First-principles data

1. m-HfO₂, Lu_Hf-Ta_Hf pair, charge +1, spin 1/2, about C1 symmetry, nucleus: O with 3 Hf at 2.03 to 2.16 Å, 2.74 Å from the atom with the most spin: DD-PBE0 on HSE06 geometries isotropic part of the ¹⁷O hyperfine tensor -9.92 MHz, ¹⁷O anisotropic hfi parameter (A∥ − a)/2 -11.4 MHz, ¹⁷O C_Q -1.38 MHz, Voronoi atomic spin population ρ 0.066 electrons
2. alpha-Al₂O₃ (space group R-3c), C_O-Ga_Al pair, charge -1, spin 1/2, about C1 symmetry, nucleus: O with 4 Al at 1.86 to 1.94 Å, 2.87 Å from the atom with the most spin: HSE06 isotropic part of the ¹⁷O hyperfine tensor -9.07 MHz, ¹⁷O anisotropic hfi parameter (A∥ − a)/2 -2.51 MHz, ¹⁷O C_Q 2.24 MHz, quadrupole asymmetry parameter 0.72, Voronoi atomic spin population ρ 0.015 electrons, local s-channel spin population (PAW-sphere projection) 0.001 electrons
3. β-Ga₂O₃ (space group C2/m), Be_Ga-Fe_Ga pair, charge -1, spin 5/2, on the Ga site with 4 O at a mean 1.84 Å and the Ga site with 6 O at a mean 2.00 Å, about C1 symmetry, nucleus: O with 2 Ga at 1.83 Å and 1 Fe at 1.97 Å, 1.97 Å from the atom with the most spin: HSE06 isotropic part of the ¹⁷O hyperfine tensor -16.0 MHz, ¹⁷O anisotropic hfi parameter (A∥ − a)/2 -2.08 MHz, ¹⁷O C_Q 5.99 MHz, quadrupole asymmetry parameter 0.18, Voronoi atomic spin population ρ 0.102 electrons, local s-channel spin population (PAW-sphere projection) 0.009 electrons
4. monoclinic ZrO₂, Ca_Zr-Ti_Zr pair, charge -1, spin 1/2, about C1 symmetry, nucleus: O with 1 Ti at 1.86 Å, 1 Zr at 2.14 Å and 1 Ca at 2.56 Å, 2.17 Å from the atom with the most spin: DD-PBE0 on HSE06 geometries (remark: this charge is never the stable one) isotropic part of the ¹⁷O hyperfine tensor -46.9 MHz, ¹⁷O anisotropic hfi parameter (A∥ − a)/2 -62.2 MHz, ¹⁷O C_Q -5.99 MHz, Voronoi atomic spin population ρ 0.391 electrons
5. Si2N2O (space group Cmc21), N on O's site next to O on N's site, charge -1, spin 1/2, about C1 symmetry, nucleus: O with 2 Si at 1.62 to 1.67 Å, part of the defect, 2.87 Å from the atom with the most spin: HSE06 (remark: this charge is never the stable one) isotropic part of the ¹⁷O hyperfine tensor 0.25 MHz, ¹⁷O anisotropic hfi parameter (A∥ − a)/2 -0.16 MHz, ¹⁷O C_Q -5.02 MHz, quadrupole asymmetry parameter 0.47, Voronoi atomic spin population ρ 0.000 electrons
6. rutile (TiO₂), Ir_Ti, charge 0, spin 1/2, about C2h symmetry, nucleus: O with 2 Ti at 1.91 to 1.95 Å and 1 Ir at 2.02 Å, 2.02 Å from the atom with the most spin, mean of 2 alike: r²SCAN on HSE06 geometries (remark: in a test radical the isotropic part was over 25% off the all-electron value) isotropic part of the ¹⁷O hyperfine tensor -1.43 MHz, ¹⁷O anisotropic hfi parameter (A∥ − a)/2 -1.59 MHz
7. HfZrO4 (space group Pc), La on Hf's site next to N on O's site, polar orthorhombic phase, Hf and Zr in alternate (001) planes, charge +1, spin 1/2, on the O site with 2 Hf and 2 Zr at a mean 2.19 Å, about C1 symmetry, nucleus: O with 2 Hf at 2.03 to 2.21 Å and 1 Zr at 2.13 Å, 2.64 Å from the atom with the most spin: PBEsol on HSE06 geometries (remark: this charge is never the stable one) isotropic part of the ¹⁷O hyperfine tensor -5.06 MHz, ¹⁷O anisotropic hfi parameter (A∥ − a)/2 -5.94 MHz, ¹⁷O C_Q 1.41 MHz, Voronoi atomic spin population ρ 0.039 electrons
8. MgO (space group Fm-3m), Ti on Mg's site next to a vacancy of Mg, charge -1, spin 1/2, about Cs symmetry, nucleus: O with 1 Ti at 1.95 Å and 4 Mg at 2.01 to 2.15 Å, 1.95 Å from the atom with the most spin: r²SCAN on HSE06 geometries (remark: in a test radical the isotropic part was over 25% off the all-electron value) isotropic part of the ¹⁷O hyperfine tensor 3.36 MHz, ¹⁷O anisotropic hfi parameter (A∥ − a)/2 -1.14 MHz
9. α-quartz SiO2 (space group P3221), P on Si's site next to Sn on Si's site, charge 0, spin 1/2, about C1 symmetry, nucleus: O with 1 Si at 1.59 Å and 1 Sn at 1.97 Å, 1.97 Å from the atom with the most spin: r²SCAN on HSE06 geometries (remark: in a test radical the isotropic part was over 25% off the all-electron value) isotropic part of the ¹⁷O hyperfine tensor -52.2 MHz, ¹⁷O anisotropic hfi parameter (A∥ − a)/2 -4.25 MHz
10. hexagonal La₂O₃, Sb_La, charge -1, spin 1/2, about Cs symmetry, nucleus: O with 1 Sb at 2.04 Å and 3 La at 2.44 to 2.46 Å, 2.04 Å from the atom with the most spin: r²SCAN on HSE06 geometries (remark: this charge is never the stable one; in a test radical the isotropic part was over 25% off the all-electron value) isotropic part of the ¹⁷O hyperfine tensor -12.0 MHz, ¹⁷O anisotropic hfi parameter (A∥ − a)/2 -7.25 MHz
11. rutile GeO₂, Ga_Ge-Si_Ge pair, charge +1, spin 1, about Cs symmetry, nucleus: O with 1 Si at 1.85 Å, 1 Ge at 2.07 Å and 1 Ga at 2.10 Å, 3.09 Å from the atom with the most spin: r²SCAN on HSE06 geometries (remark: in a test radical the isotropic part was over 25% off the all-electron value) isotropic part of the ¹⁷O hyperfine tensor -39.2 MHz, ¹⁷O anisotropic hfi parameter (A∥ − a)/2 -48.1 MHz